| compound | symmetry | system | theory | remark | result |
|---|---|---|---|---|---|
| K5Na3Mo4O16 | P1 | Mg on Na's site, site 1a at 0.7 0.36 0.08 | r²SCAN with HSE06 band edges | further charges may be stable | transition level above valence band (+1/0) 4.12 eV; transition level below conduction band (+1/0) 1.76 eV |
| cubic barium titanate | Pm-3m | (100) surface, outermost layer a half-occupied layer of TiO2, subsurface BaO, from the bulk band edges | HSE06 | - | ionization energy 6.8 eV |
| monoclinic zirconia | P21/c | Sc incorporated on the Zr sublattice (Sc_Zr), Δμ at the growth limit of lowest defect ΔH_f | r²SCAN with HSE06 band edges | - | formation energy with Fermi level at valence band top (charge -1) 2.57 eV |
| low-temperature covellite (copper(II) sulfide) | - | (100) surface, outermost layer CuS, subsurface CuS | r²SCAN | - | work function 5.5 eV |
| Li3BS3 (lithium orthothioborate) | Pnma | interstitial Li (Li_i) | DD-RSH-CAM | further charges may be stable | transition level above valence band (+1/0) 4.14 eV; transition level below conduction band (+1/0) 1.32 eV |
| CuGaSTe | I212121 | (011) surface, outermost layer Cu, subsurface Te, from the bulk band edges | HSE06 | - | electron affinity 4.0 eV |
| NbAu2 intermetallic | P6/mmm | (10-10) surface, outermost layer Au, subsurface Nb | r²SCAN | - | outer atoms move out from slab middle (Au) 0.04 Å |
| 2H-aluminum nitride | - | W interstitial (W_i) | r²SCAN with HSE06 band edges | further charges may be stable | zero phonon line (hole capture at charge +1) 3.02 eV; relaxation energy (hole capture at charge +1) 0.65 eV; mean phonon energy (hole capture at charge +1) 87 meV; classical barrier to nonradiative capture (hole capture at charge +1) 2.16 eV; emission peak if radiative (hole capture at charge +1) 2.37 eV; emission width at 300 K (hole capture at charge +1) 0.58 eV |
| copper magnesium indium telluride (CuMgInTe3) | Cm | Te vacancy defect (Vac_Te), Wyckoff 2a (0.5, 0, 0.2), at the chemical potential limit that most favors the defect | r²SCAN+rVV10 with HSE06 band edges | further charges may be stable | formation energy with Fermi level in mid gap 2.05 eV |
| MgSe0.756S0.244 | F-43m | random substitutional alloy | r²SCAN+rVV10 | - | formation energy -1.5 eV per atom |
| lanthanum iridium germanide (LaIrGe) | I41md | (001) surface, outermost layer a half-occupied layer of La, subsurface Ge and, on the other side, outermost layer a half-occupied layer of La, subsurface Ir | r²SCAN | - | mean surface energy 1.49 J/m²; mean tensile surface stress averaged over directions 0.8 N/m |
| O9Si3SnSr | P-6c2 | Al incorporated on the Si sublattice (Al_Si), Δμ at the growth limit of lowest defect ΔH_f | r²SCAN with HSE06 band edges | further charges may be stable | formation energy with Fermi level in mid gap 1.04 eV |